First-principles data

amorphous Al₂O₃ with 7.2×10¹⁴ OH/cm², 2,2,6,6-tetramethyl-3,5-heptanedione (enol) adsorbed, 2.22 nm² cell | r²SCAN+rVV10 (remark: one patch of a glass that a learned potential made; the slab has a lower form) | shortest oxygen–aluminum distance, from the molecule to the surface: 1.89 Å | shortest hydrogen–oxygen distance, from the molecule to the surface: 1.75 Å | shortest oxygen–hydrogen distance, from the molecule to the surface: 1.95 Å | net molecular charge in the adsorbed state (Bader partitioning): -0.02 e